reaction of H₃O⁺(aq) with the SiBN model cluster B(OH)₂-NHSiH₃ that hydrolyzes the B–N bond, 3 further explicit waters, etchant at 1 mol/L, associative path by ωB97M-V/SMD//B3LYP-D4 (remark: this method missed its lab check) => gas-phase electronic term ΔE‡_gas of the Gibbs energy of activation at 25 °C -69.6 kJ/mol, continuum solvation contribution to ΔG‡ at 25 °C 49.4 kJ/mol, contribution of the zero-point energy change to the free energy of activation at 25 °C 14.0 kJ/mol, thermal enthalpy contribution to the Gibbs free energy of activation at 25 °C -2.6 kJ/mol, -TΔS term in the Gibbs free energy barrier at 25 °C 57.1 kJ/mol
the aqueous cleavage of the Si-O bond of Si(OH)2-O in the ring Si(OH)2O(SiH2O)3 (a cluster model of SiO2) by H3PO4, 3 further explicit waters, etchant at 1 mol/L, associative path by ωB97M-V/SMD//B3LYP-D4 (remark: this method missed its lab check) => gas-phase electronic term ΔE‡_gas of the Gibbs energy of activation at 25 °C -32.6 kJ/mol, continuum solvation contribution to ΔG‡ at 25 °C 30.3 kJ/mol, contribution of the zero-point energy change to the free energy of activation at 25 °C 7.9 kJ/mol, thermal enthalpy contribution to the Gibbs free energy of activation at 25 °C -5.9 kJ/mol, -TΔS term in the Gibbs free energy barrier at 25 °C 72.9 kJ/mol
HF-induced Si–O scission of Si(NH₂)₂(OH)-OSiH₃ (SiON cluster model) in water, 3 further explicit waters, etchant at 1 mol/L, associative path by ωB97M-V/SMD//B3LYP-D4 (remark: this method missed its lab check; probably overstates the barrier, as another protonated group would leave first) => gas-phase electronic term ΔE‡_gas of the Gibbs energy of activation at 25 °C 88.3 kJ/mol, continuum solvation contribution to ΔG‡ at 25 °C -9.8 kJ/mol, contribution of the zero-point energy change to the free energy of activation at 25 °C -5.3 kJ/mol, thermal enthalpy contribution to the Gibbs free energy of activation at 25 °C -2.0 kJ/mol, -TΔS term in the Gibbs free energy barrier at 25 °C 3.4 kJ/mol
attack of aqueous HF₂⁻ on the SiGe cluster model SiH₂(OH)-Si(SiH₃)(GeH₃)₂ with cleavage of the Si–Si bond, 3 further explicit waters, etchant at 1 mol/L, associative path by ωB97M-V/SMD//B3LYP-D4 (remark: this method missed its lab check) => gas-phase electronic term ΔE‡_gas of the Gibbs energy of activation at 25 °C -59.2 kJ/mol, continuum solvation contribution to ΔG‡ at 25 °C 49.5 kJ/mol, contribution of the zero-point energy change to the free energy of activation at 25 °C 2.2 kJ/mol, thermal enthalpy contribution to the Gibbs free energy of activation at 25 °C -0.8 kJ/mol, -TΔS term in the Gibbs free energy barrier at 25 °C 56.5 kJ/mol
cleavage of the Si–O bond by aqueous H₂PO₄⁻ in the SiF₃-OSiH₃ cluster model of SiO₂, 3 further explicit waters, etchant at 1 mol/L, associative path by ωB97M-V/SMD//B3LYP-D4 (remark: this method missed its lab check) => gas-phase electronic term ΔE‡_gas of the Gibbs energy of activation at 25 °C 48.7 kJ/mol, continuum solvation contribution to ΔG‡ at 25 °C -19.8 kJ/mol, contribution of the zero-point energy change to the free energy of activation at 25 °C -1.5 kJ/mol, thermal enthalpy contribution to the Gibbs free energy of activation at 25 °C -1.6 kJ/mol, -TΔS term in the Gibbs free energy barrier at 25 °C 2.7 kJ/mol
F⁻ attack on Si(CH₂SiH₃)₂F-CH₂SiH₃ (a cluster representing SiC or SiCO) with Si–C cleavage in water, 3 further explicit waters, etchant at 1 mol/L, associative path by ωB97M-V/SMD//B3LYP-D4 (remark: this method missed its lab check) => gas-phase electronic term ΔE‡_gas of the Gibbs energy of activation at 25 °C 6.4 kJ/mol, continuum solvation contribution to ΔG‡ at 25 °C 88.4 kJ/mol, contribution of the zero-point energy change to the free energy of activation at 25 °C 3.3 kJ/mol, thermal enthalpy contribution to the Gibbs free energy of activation at 25 °C -1.7 kJ/mol, -TΔS term in the Gibbs free energy barrier at 25 °C 61.4 kJ/mol
the aqueous oxidation of the Si-Si bond of SiH2(OH)-SiH(SiH3)2 (a cluster model of silicon) by H2O2, 3 further explicit waters, etchant at 1 mol/L, multistep oxidation by ωB97M-V/SMD//B3LYP-D4 (remark: this method missed its lab check) => gas-phase electronic term ΔE‡_gas of the Gibbs energy of activation at 25 °C -14.1 kJ/mol, continuum solvation contribution to ΔG‡ at 25 °C 45.1 kJ/mol, contribution of the zero-point energy change to the free energy of activation at 25 °C 3.3 kJ/mol, thermal enthalpy contribution to the Gibbs free energy of activation at 25 °C -2.2 kJ/mol, -TΔS term in the Gibbs free energy barrier at 25 °C 58.9 kJ/mol
aqueous cleavage of the In-N bond of [In(OH)3-NH2]⁻ (a cluster model of InN in an alkali) by acid hydrolysis with H3O⁺, 3 further explicit waters, etchant at 1 mol/L, hydrolysis by ωB97M-V/SMD//B3LYP-D4 (remark: this method missed its lab check; the metal has fewer neighbors than in many solids, so may react far more easily than its film; the metal may hold too few waters; ωB97M-V's barriers on metals are below measured ones) => gas-phase electronic term ΔE‡_gas of the Gibbs energy of activation at 25 °C 8.7 kJ/mol, continuum solvation contribution to ΔG‡ at 25 °C 44.5 kJ/mol, contribution of the zero-point energy change to the free energy of activation at 25 °C -7.1 kJ/mol, thermal enthalpy contribution to the Gibbs free energy of activation at 25 °C 0.0 kJ/mol, -TΔS term in the Gibbs free energy barrier at 25 °C -1.2 kJ/mol
B–F bond cleavage in [B(OH)₂F–F]⁻ via acid hydrolysis with aqueous H₃O⁺, 3 further explicit waters, etchant at 1 mol/L, dissociative path by ωB97M-V/SMD//B3LYP-D4 (remark: this method missed its lab check) => gas-phase electronic term ΔE‡_gas of the Gibbs energy of activation at 25 °C 51.7 kJ/mol, continuum solvation contribution to ΔG‡ at 25 °C -3.8 kJ/mol, contribution of the zero-point energy change to the free energy of activation at 25 °C -2.9 kJ/mol, thermal enthalpy contribution to the Gibbs free energy of activation at 25 °C -1.5 kJ/mol, -TΔS term in the Gibbs free energy barrier at 25 °C 3.7 kJ/mol
Si–H bond-breaking reaction of Si(OH)₂F-H with water in the aqueous phase, 3 further explicit waters, in pure water, associative path by ωB97M-V/SMD//B3LYP-D4 (remark: this method missed its lab check) => gas-phase electronic term ΔE‡_gas of the Gibbs energy of activation at 25 °C 31.0 kJ/mol, continuum solvation contribution to ΔG‡ at 25 °C 5.5 kJ/mol, contribution of the zero-point energy change to the free energy of activation at 25 °C 3.9 kJ/mol, thermal enthalpy contribution to the Gibbs free energy of activation at 25 °C -3.9 kJ/mol, -TΔS term in the Gibbs free energy barrier at 25 °C 49.2 kJ/mol
aqueous cleavage of the Si-Si bond of SiH3-SiH3 (a cluster model of silicon) by water, 3 further explicit waters, in pure water, direct path with no adduct by ωB97M-V/SMD//B3LYP-D4 (remark: this method missed its lab check) => gas-phase electronic term ΔE‡_gas of the Gibbs energy of activation at 25 °C 170.5 kJ/mol, continuum solvation contribution to ΔG‡ at 25 °C -75.8 kJ/mol, contribution of the zero-point energy change to the free energy of activation at 25 °C -0.8 kJ/mol, thermal enthalpy contribution to the Gibbs free energy of activation at 25 °C -1.5 kJ/mol, -TΔS term in the Gibbs free energy barrier at 25 °C 39.6 kJ/mol
aqueous oxidation of the Ge-H bond of GeH(GeH3)2-H (a cluster model of germanium) by H2O2 with F⁻, 3 further explicit waters, etchant at 1 mol/L, its parts already together, one-step oxidation by ωB97M-V/SMD//B3LYP-D4 (remark: this method missed its lab check; B3LYP-D4 and ωB97M-V disagree, so the saddle may be misplaced; probably too high, as this functional overestimates saddles with a long O-O bond; ωB97M-V's barriers for Ge and SiGe are far above those from measured etch rates) => gas-phase electronic term ΔE‡_gas of the Gibbs energy of activation at 25 °C 126.3 kJ/mol, continuum solvation contribution to ΔG‡ at 25 °C -1.9 kJ/mol, contribution of the zero-point energy change to the free energy of activation at 25 °C -9.4 kJ/mol, thermal enthalpy contribution to the Gibbs free energy of activation at 25 °C 4.5 kJ/mol, -TΔS term in the Gibbs free energy barrier at 25 °C 41.6 kJ/mol
aqueous-phase attack of the HF₂⁻ ion that cleaves the Si–N bond of Si(NH₂)(OH)₂-N(SiH₃)₂ (a cluster representing silicon nitride), 3 further explicit waters, etchant at 1 mol/L, associative path by ωB97M-V/SMD//B3LYP-D4 (remark: this method missed its lab check; probably overstates the barrier, as another protonated group would leave first; ωB97M-V's Si-N barriers are far below those from measured etch rates) => gas-phase electronic term ΔE‡_gas of the Gibbs energy of activation at 25 °C 64.9 kJ/mol, continuum solvation contribution to ΔG‡ at 25 °C -2.9 kJ/mol, contribution of the zero-point energy change to the free energy of activation at 25 °C -4.6 kJ/mol, thermal enthalpy contribution to the Gibbs free energy of activation at 25 °C -4.0 kJ/mol, -TΔS term in the Gibbs free energy barrier at 25 °C 8.5 kJ/mol
HF-mediated Si–N bond breaking with H₃O⁺ participation in the Si(NH₂)₃-NHSiH₃ cluster model of SiN_x in aqueous media, 3 further explicit waters, etchant at 1 mol/L, its parts already together, associative path by ωB97M-V/SMD//B3LYP-D4 (remark: this method missed its lab check; probably overstates the barrier, as another protonated group would leave first; another path, with a much lower barrier, may be taken instead; ωB97M-V's Si-N barriers are far below those from measured etch rates) => gas-phase electronic term ΔE‡_gas of the Gibbs energy of activation at 25 °C 30.7 kJ/mol, continuum solvation contribution to ΔG‡ at 25 °C 28.7 kJ/mol, contribution of the zero-point energy change to the free energy of activation at 25 °C -5.6 kJ/mol, thermal enthalpy contribution to the Gibbs free energy of activation at 25 °C -1.8 kJ/mol, -TΔS term in the Gibbs free energy barrier at 25 °C 3.9 kJ/mol
GeH(GeH₃)F-H oxidation at the Ge-H bond (Ge cluster model, oxidant: AcOOH, solvent: water), 3 further explicit waters, etchant at 1 mol/L, multistep oxidation by ωB97M-V/SMD//B3LYP-D4 (remark: this method missed its lab check; B3LYP-D4 and ωB97M-V disagree, so the saddle may be misplaced; probably too high, as this functional overestimates saddles with a long O-O bond; ωB97M-V's barriers for Ge and SiGe are far above those from measured etch rates) => gas-phase electronic term ΔE‡_gas of the Gibbs energy of activation at 25 °C 75.9 kJ/mol, continuum solvation contribution to ΔG‡ at 25 °C 8.8 kJ/mol, contribution of the zero-point energy change to the free energy of activation at 25 °C -1.9 kJ/mol, thermal enthalpy contribution to the Gibbs free energy of activation at 25 °C 2.4 kJ/mol, -TΔS term in the Gibbs free energy barrier at 25 °C 48.2 kJ/mol
aqueous cleavage of the Ge-H bond of GeH(GeH3)2-H (a cluster model of germanium) by water (helped by ethylenediamine), 3 further explicit waters, etchant at 1 mol/L, associative path by ωB97M-V/SMD//B3LYP-D4 (remark: this method missed its lab check; rough, as its top isn't a saddle; ωB97M-V's barriers for Ge and SiGe are far above those from measured etch rates) => gas-phase electronic term ΔE‡_gas of the Gibbs energy of activation at 25 °C 163.1 kJ/mol, continuum solvation contribution to ΔG‡ at 25 °C -57.0 kJ/mol, contribution of the zero-point energy change to the free energy of activation at 25 °C -6.5 kJ/mol, thermal enthalpy contribution to the Gibbs free energy of activation at 25 °C 3.1 kJ/mol, -TΔS term in the Gibbs free energy barrier at 25 °C 45.9 kJ/mol